{"formula": "Br8 Ge3 Li2", "sg": "C2/m", "xc": "r2SCAN+rVV10", "average QTAIM charge of Li [e]": 0.91, "average QTAIM charge of Ge [e]": 1.00, "average QTAIM charge of Br [e]": -0.60}
{"formula": "Ag8 S6 Si1", "sg": "Pmn21", "xc": "DFT (r2SCAN)", "average QTAIM charge of Ag [e]": 0.39, "average QTAIM charge of Si [e]": 2.66, "average QTAIM charge of S [e]": -0.96}
{"formula": "Ba2 Ir1 N1", "sg": "I-42d", "xc": "r2SCAN+rVV10", "average QTAIM charge of Ba [e]": 0.94, "average QTAIM charge of Ir [e]": -0.59, "average QTAIM charge of N [e]": -1.29}
{"formula": "Al1 La1 Pt4 Zn2", "sg": "R-3m", "xc": "DFT (r2SCAN)", "average QTAIM charge of La [e]": 1.66, "average QTAIM charge of Pt [e]": -1.24, "average QTAIM charge of Zn [e]": 0.55, "average QTAIM charge of Al [e]": 2.19}